Calculated properties

Compound	Space group	System	Functional	Remark	Result
tetragonal Ru2Al3	I4/mmm	stoichiometric composition	r²SCAN + transition-state theory with r²SCAN vibrations	this method missed its lab check on diffusion in compounds; uses lower magnetic states in which it wasn't relaxed; a lower path may exist	in-plane (basal) diffusion activation energy Q of Ru at 300 °C (net atomic transport, not tracer) 4.72 eV; common logarithm of the basal-plane net-transport diffusivity (not the tracer value) of ruthenium in cm²/s at 100 °C -65.2; common logarithm of the basal-plane net-transport diffusivity (not the tracer value) of ruthenium in cm²/s at 300 °C -43.0; common logarithm of the basal-plane net-transport diffusivity (not the tracer value) of ruthenium in cm²/s at 400 °C -36.8; pre-exponential factor of the net-transport (non-tracer) diffusion coefficient of Ru in the basal plane 0.03 cm²/s; Va of basal-plane D_Ru (net-transport diffusivity, not tracer) 0.91 atomic volumes
Ru	P63/mmc	-	r²SCAN + transition-state theory with r²SCAN vibrations	this method missed its lab check on diffusion in compounds, but not in pure metals	local Arrhenius slope −kB ∂ln D/∂(1/T) at 300 °C for net-transport, non-tracer D of Ru along c 5.27 eV; log10 of the mass-transport (non-tracer) diffusion coefficient of Ru along the c axis in cm²/s at 100 °C -70.8; log10 of the mass-transport (non-tracer) diffusion coefficient of Ru along the c axis in cm²/s at 300 °C -45.9; log10 of the mass-transport (non-tracer) diffusion coefficient of Ru along the c axis in cm²/s at 400 °C -39.0; D0,c(Ru), net-transport diffusivity, not tracer 3 cm²/s; c-axis diffusion activation volume of Ru for net transport, not tracer diffusion 0.89 atomic volumes
cubic RuSi	Pm-3m	stoichiometric composition	PBEsol + transition-state theory with r²SCAN vibrations	the same calculation in r2SCAN missed its lab check on diffusion in compounds; a lower path may exist	activation energy for net-transport (not tracer) diffusion of Ru at 300 °C 4.31 eV; lg D of Ru at 100 °C, mass-transport diffusivity rather than tracer diffusivity, D in cm² s⁻¹ -57.2; lg D of Ru at 300 °C, mass-transport diffusivity rather than tracer diffusivity, D in cm² s⁻¹ -36.9; lg D of Ru at 400 °C, mass-transport diffusivity rather than tracer diffusivity, D in cm² s⁻¹ -31.3
cubic RuAl	Pm-3m	stoichiometric composition	PBEsol + transition-state theory with r²SCAN vibrations	the same calculation in r2SCAN missed its lab check on diffusion in compounds; uses lower magnetic states in which it wasn't relaxed; a lower path may exist	activation energy for net-transport (not tracer) diffusion of Ru at 300 °C 3.81 eV; lg D of Ru at 100 °C, mass-transport diffusivity rather than tracer diffusivity, D in cm² s⁻¹ -52.9; lg D of Ru at 300 °C, mass-transport diffusivity rather than tracer diffusivity, D in cm² s⁻¹ -34.9; lg D of Ru at 400 °C, mass-transport diffusivity rather than tracer diffusivity, D in cm² s⁻¹ -30.0